tetragonal LiNaCl₂ (P4/mmm, tetragonal) by PBE (remark: doubtful: it includes the strain energy of another functional's geometry) => E_f -1.79 eV atom⁻¹
monoclinic Si₃Ge₃N₈ (C2, monoclinic) by WC (remark: doubtful: it includes the strain energy of another functional's geometry) => E_f -0.57 eV atom⁻¹